Compound & Symmetry & System & Functional & Remark & Net spin moment of the cell [μB] & Largest spin moment on one atom [μB] \\
\hline
ZnNi14Ta & P4/mmm, #123 & neutral O interstitial, periodic cell with 32 atoms & HSE06 & - & 16.07 & 1.185 \\
Al2InB3N6 & Cm, #8 & neutral N monovacancy (site 1 of 6), periodic cell with 36 atoms & PBEsol & doubtful: the moment doesn't fit the electron count, so bands are partly filled on this k-mesh & 0.850 & 0.073 \\